Calculated properties

Within r2SCAN+rVV10, the reaction phenol → OPh* + H* (by O-H scission, opening one of the surface's Si-O bonds) on amorphous SiO2 with 4.1 OH per nm² (1.45 nm² cell) (remark: this method missed its lab check on barriers; a lower path may exist; one patch of a glass that a learned potential made; the slab has a lower form) is found to have a ΔE‡ relative to the separated reactants of 0.47 eV.